1. monoclinic ZrO2 [P2_1/c], point defect Zr_i, charge +3, spin 1/2, about C1 symmetry, nucleus: Zr with 7 O at 2.01 to 2.36 Å and 1 Zr at 2.57 Å, 2.57 Å from the atom with the most spin: DD-PBE0 on HSE06 geometries (remark: hardly checked against measurements for such a metal; much of the isotropic part may be the PAW potential's error; the isotropic part is numerically unsure by about 3 MHz; the orbital term is left out, and may be large; the isotropic part lacks core polarization) ⁹¹Zr isotropic hyperfine coupling constant 32.0 MHz